Compound	Space group	Case	Theory	Remark	Result
ScFeC2	Amm2, No. 38	-	WC	doubtful: it includes the strain energy of another functional's geometry	formation energy from the elements -0.3 eV/atom
C20H12N4NiS8	P-1	at 4 GPa	r²SCAN+D3(BJ)	-	net magnetic moment μ 0.0 μB per atom
NiCu6In	P-6m2	-	r2SCAN meta-GGA	-	formation energy from the elements 0.1 eV/atom
LaTiTaO6	P-31c, No. 163	-	DFT (PBEsol)	-	calculated E_g 3.5 eV
Pb2Cd2S3Se	Pmm2, No. 25	-	DFT (PBEsol)	doubtful	average electron effective mass 0.33 m_e
In3Ga4P6As	R3m, No. 160	-	PET-OMAD-S (machine-learned potential)	-	Voigt–Reuss–Hill shear modulus 34.83 GPa; Hill Young's modulus E_H 89.51 GPa; elastic stiffness coefficient c11 121.6 GPa; elastic stiffness coefficient c12 45.51 GPa; elastic stiffness coefficient c13 38.52 GPa; elastic stiffness coefficient c33 136.6 GPa
Lu2SbO2	I4/mmm, No. 139	-	DFT (PBEsol)	-	near-Fermi-level density of states (DOS, window half-width ≈ 0.2 eV) 0.122 states/eV per atom
γ-TiAl	P4/mmm	+0.75% uniaxial strain along [110]	r2SCAN meta-GGA	-	mean lateral strain ε_lat -0.226 %